DFT results

Task: estimate the MEAM (force field) result for Fe3CoNi2 (space group P4/mmm).
Answer: elastic stiffness c44 85.36 GPa, Poisson's ratio (Hill) 0.344, longitudinal sound velocity vl (polycrystalline) 5.791 km/s, transverse elastic wave velocity in the polycrystal 2.821 km/s and θD from the mean sound velocity 418.4 K